With r²SCAN, we obtain for Cs2K2Mg4Sb3As (I4mm) a formation energy of -0.75 eV per atom.
With r²SCAN, we obtain for the (110) surface plane of Co4NiPd2Pt3 (P4/mmm) (thickness t = 3.8 Å) a net magnetic moment of 1.15 μB per atom.